Simulation summary

Compound & Space group & Method & Result \\
\hline
Y2Ni4GeP3 & P-4m2 & r²SCAN & yttrium 4d occupation number per atom 2.3; band center ε_4d − E$_{F}$ of occupied Y states -3.40 eV; nickel 3d occupation number per atom 8.9; band center ε_3d − E$_{F}$ of occupied Ni states -2.48 eV; germanium 4s occupation number per atom 1.4; band center ε_4s − E$_{F}$ of occupied Ge states -9.36 eV \\
Sc3SiSe & P21/m & r²SCAN & free-carrier plasma frequency 2.10 eV; √⟨v_F²⟩ 2.15 ×10⁵ m/s; resistivity–mean free path product (ρλ) 26.1 ×10⁻¹⁶ Ω m²; smallest principal plasma frequency 1.98 eV; highest plasma frequency ω$_{p}$ in any direction 2.19 eV; best-axis ρλ 23.9 ×10⁻¹⁶ Ω m² \\